Calculated properties

[r2SCAN] Co4Ge (R-3m, No. 166): lead of parallel spins with both orders on one structure = 74.7 meV per magnetic atom, change of the lead of parallel spins for each 1% more volume = -1.36 meV per magnetic atom, excess volume of parallel spins over the opposed order = -0.77 %, size of the moments with parallel spins over that in the opposed order = 1.01
[r2SCAN] LuZrCo2 (Fm-3m, No. 225): lead of parallel spins with both orders on one structure = 74.1 meV per magnetic atom, change of the lead of parallel spins for each 1% more volume = -0.45 meV per magnetic atom, excess volume of parallel spins over the opposed order = -0.18 %, size of the moments with parallel spins over that in the opposed order = 1.16
[r2SCAN] Co3Ni (P63/mmc): lead of parallel spins with both orders on one structure = 132.7 meV per magnetic atom, change of the lead of parallel spins for each 1% more volume = -1.36 meV per magnetic atom, excess volume of parallel spins over the opposed order = -0.91 %, size of the moments with parallel spins over that in the opposed order = 1.06
[r2SCAN] Mn2Ni2GeSi (Pmc21, No. 26): lead of parallel spins with both orders on one structure = 44.7 meV per magnetic atom, change of the lead of parallel spins for each 1% more volume = -3.14 meV per magnetic atom, excess volume of parallel spins over the opposed order = -0.77 %, size of the moments with parallel spins over that in the opposed order = 0.97
[r2SCAN] FeV2S4 (C2/m, No. 12): lead of parallel spins with both orders on one structure = -74.0 meV per magnetic atom, change of the lead of parallel spins for each 1% more volume = 2.69 meV per magnetic atom, size of the moments with parallel spins over that in the opposed order = 1.05, excess volume of parallel spins over the opposed order = 1.31 %
[r²SCAN+rVV10] VTe2 (P-3m1, No. 164): lead of parallel spins with both orders on one structure = -12.9 meV per magnetic atom, change of the lead of parallel spins for each 1% more volume = 1.77 meV per magnetic atom, size of the moments with parallel spins over that in the opposed order = 1.02, excess volume of parallel spins over the opposed order = 1.13 %